First-principles data

trigonal Zn3Cd3S2Se4 in P3m1, No. 156 by PBEsol → formation energy -0.62 eV/atom
monoclinic AlLiS2O8 in C2/m, No. 12 by LDA (remark: doubtful: it includes the strain energy of another functional's geometry) → formation energy -2.21 eV/atom
Na2MnSnBr6 in R3 by HSE06 → formation energy -1.34 eV/atom
trigonal PdKRbC2 in P3m1, No. 156 by PBEsol → formation energy 0.06 eV/atom
trigonal Zn2AuLuY2 in P-3m1, No. 164 by PET-OMat-S (machine-learned potential) → formation energy -0.55 eV/atom
rhombohedral LuCuS2 in R-3m, No. 166 by HSE06 (remark: doubtful: it includes the strain energy of another functional's geometry) → formation energy -1.39 eV/atom
orthorhombic Mg3CdTeSSe2 in Amm2, No. 38 by r²SCAN → formation energy -1.22 eV/atom
delafossite GaCuO2 in R-3m, No. 166 by r²SCAN → formation energy -1.54 eV/atom
RbHI2 in I4/mcm by PBEsol → formation energy -0.94 eV/atom
tetragonal Cs2GeClBr5 in I4mm, No. 107 by r²SCAN → formation energy -1.46 eV/atom
Ti3PdAg2 in P4/mmm by r²SCAN+D3(BJ)-ATM → formation energy -0.13 eV/atom
SnZn4Se5 in I-4m2 by r²SCAN → formation energy -0.66 eV/atom